DFT results

compound, system, theory, remark, E_vert(0 → -1) − E_V in 4H-SiC [eV], "structural relaxation energy after vertical charging, q = 0 to q = -1 [eV]", E_vert(-1 → 0) − E_V in 4H-SiC [eV], "structural relaxation energy after vertical charging, q = -1 to q = 0 [eV]", configuration coordinate displacement ΔQ for the 0/-1 transition [amu^½ Å]
V on Si's site near the interface of SiO2 on the polar faces of 4H-SiC, "1.3 Å into the 4H-SiC from interface 2, the C face, (000-1), of 4H-SiC against SiO2, at a site bonded to 4 C", DFT-HSE06, one site in one model, 2.62, 0.45, 1.72, 0.45, 0.9